Calculated properties

## gaseous HfCl3(SMe), name: trichloro(methanethiolato)hafnium
binary-encounter-Bethe (BEB) theory on Hartree-Fock orbitals with an ωB97M-V threshold results
remark: not checked against measurements; Hartree-Fock's electronic state may differ from DFT's
total electron ionization (EI) cross-section maximum: 18.5 Å²
peak position of the electron-impact ionization cross section: 70 eV

## low-density non-crystalline InGaZnO4 (mass density 5.53 g/cm³), O atom (bonded to 1 In, 1 Ga and 1 Zn; 3.43 Å from the defect) at interstitial H (charge -1; as H on metal; nearest metals Zn at 1.7 Å, Zn at 1.7 Å, Ga at 3.3 Å, Zn at 3.5 Å and In at 3.7 Å)
HSE06 on r2SCAN geometries results
remark: such values missed their lab check; a learned potential made the glass; usually not the lowest form at this charge
NQCC C_Q for ¹⁷O: 5.02 MHz

## structurally amorphous Ti72Si18N10, from a melt-quench simulation
DFT-PBEsol results
remark: a learned potential made the glass
typical nearest N–N distance: 3.46 Å
typical N–Si distance (closest Si to each N): 3.26 Å
typical N–Ti distance (closest Ti to each N): 2.02 Å
typical nearest Si–Si distance: 3.51 Å
typical Si–Ti distance (closest Ti to each Si): 2.52 Å
typical nearest Ti–Ti distance: 2.66 Å

## monoclinic HfO2 (P21/c), W on Hf's site, charge 0, spin 1, about C1 symmetry, nucleus: O with 1 W at 2.02 Å and 2 Hf at 2.06 to 2.15 Å, 2.02 Å from the atom with the most spin
hybrid DFT (HSE06) results
principal component of A(¹⁷O) with the smallest absolute value: 0.30 MHz
oxygen-17 hyperfine interaction tensor eigenvalue with the middle absolute value: 3.35 MHz
¹⁷O principal hyperfine coupling constant (largest in magnitude): -5.04 MHz
core contribution to the ¹⁷O Fermi contact term: 1.37 MHz

## Cl-terminated Ge(001)-(2×1) except at the reaction site, reaction GeH4(g) → GeH3* + H* (dissociative adsorption) at the two atoms of one dimer (bare Ge and bare Ge), 2.56 nm² surface cell
HSE06-D3(BJ)//r2SCAN+rVV10 results
remark: r2SCAN+rVV10 missed its lab check on barriers
activation energy from the adsorbed state: 1.03 eV
apparent activation energy (TS relative to the separated reactants): 0.30 eV

## gaseous SiH3(OCH2CF3)⁻, doublet, anion of: (2,2,2-trifluoroethoxy)silane
ωB97X-D3(BJ) results
remark: the ion is at best metastable
highest Hirshfeld spin population on one terminal hydrogen atom bound to the central silicon: 0.13
Hirshfeld spin population on the 2,2,2-trifluoroethoxo ligand: 0.19

## gas-phase ionizing electron–GeOI2 collision yielding I + GeOI⁺ + 2e with the ion in a rearranged structure
ωB97M-V//ωB97X-D3(BJ) results
remark: not checked against measurements
reaction threshold energy from thermochemistry at 0 K: 9.93 eV

## tetragonal (P42/nmc) ZrO2:Ca with Ca at a cation-site fraction of 3.12% and compensating V_O at an O-site fraction of 1.56%, coherent with the (111) plane of the polar phase at -1% biaxial strain, in its own most stable orientation, one SQS supercell (Zr31CaO63)
DFT (r2SCAN) results
remark: not checked against measurements
theoretical bandgap (counting any defect levels): 4.5 eV

## a Ti vacancy in a stack of monoclinic HfO2(010) between TiN(001) electrodes, in the electrode's outer plane at interface 1, at a site bonded to 5 N + 1 O, 9.4×10¹³ per cm²
LAK results
remark: one site in one model; not checked against measurements
formation energy at the electrode's Fermi level (against hcp Ti): 3.71 eV

## 3C-silicon carbide, Cr at an interstitial site
DD-RSH-CAM results
remark: a lower state may be missing; this method missed its lab check on levels
free-to-bound emission linewidth at 300 K (electron capture in charge state +2): 0.43 eV

## non-symmetric 28° GB on (-5 5 -6)_1/(-1 1 -4)_2 in the θ phase of CuAl2
DFT-PBEsol results
remark: not checked against measurements; sensitive to the k-points
grain-boundary energy γ_GB: 0.36 J m⁻²

## gaseous ZrBr3, name: zirconium tribromide
ωB97X-D3(BJ) results
Zr–Br distance (center to ligand): 2.470 Å
angle between two Zr–Br bonds: 120 deg

## bare TiN(100), WCl5 adsorbed on a full inhibitor layer of aniline (bound by aniline → C6H6N* + ½ H2; 4.5 per nm²), less one molecule per cell,, 1.78 nm² cell
optB88-vdW//r2SCAN+rVV10 results
remark: not checked against measurements; the adsorbed precursor is ionized, so this holds only at about one per cell
adsorption energy of the intact molecule, negative when bound: -1.11 eV

## amorphous oxide with a metal composition of In:Ga:Zn = 1:2:1, O atom (neighbours Zn at 1.95 Å (which has 4 O), Zn at 1.97 Å (5 O), In at 2.11 Å (5 O), Zn at 2.13 Å (4 O); 2.52 Å from the defect) at interstitial H (charge 0; as unbonded H; nearest metals Zn at 2.3 Å, Ga at 2.5 Å, Zn at 2.7 Å, Ga at 2.7 Å and In at 2.7 Å)
DFT (r2SCAN) results
remark: a learned potential made the glass; this form is never the stable one in HSE06
s contribution to the local spin moment in the PAW sphere: 0.002 electrons
p-orbital spin population in the atom's PAW sphere: 0.042 electrons

## gaseous CoH(CO), name: carbonylhydridocobalt
PBE0-D3(BJ)//ωB97X-D3(BJ) results
remark: not checked against measurements; a ground state's spin is unsure
AIE: 8.27 eV

## the gas-phase dissociative ionization e⁻ + Me2NNH2 → CH3N(CH2)NH2 + H⁺ + 2 e⁻, parent molecule: 1,1-dimethylhydrazine
ωB97M-V//ωB97X-D3(BJ) results
reaction threshold energy from thermochemistry at 0 K: 17.36 eV